Simulation summary

[LAK on r²SCAN geometries] InGaZnO4 (amorphous, low density, 4.75 g/cm³), H atom (of a hydroxyl; nearest O at 1.006 and 1.58 Å; its O has Ga at 1.82 Å (which has 4 O), In at 2.24 Å (6 O)) at interstitial H (charge -1; as a hydroxyl; nearest metals Ga at 2.4 Å, In at 2.5 Å, In at 2.6 Å, In at 2.8 Å and Ga at 3.0 Å) (remark: such values missed their lab check, which had only other elements; a learned potential made the glass; it may ionize in a larger cell; metals trap two of the electrons, and in HSE06 such forms are almost never as stable as charge +1): quadrupole coupling C_Q of ²H = 0.167 MHz, field-gradient asymmetry η = 0.06